DFT results

With DFT-PBEsol, we obtain for the (10-10) surface of wurtzite GaAs (P63mc) (10.4 Å film) a surface formation energy of 0.58 J/m^2. Experimentally, GaAs (zinc-blende, F-43m) has a surface energy of 0.86 J/m² ((110) face).
Calculations on the (001) surface of MoPt (Pmma) (19.7 Å film) with DFT-PBE (remark: doubtful: it includes the strain energy of another functional's geometry) yield a surface formation energy of 2.14 J/m^2.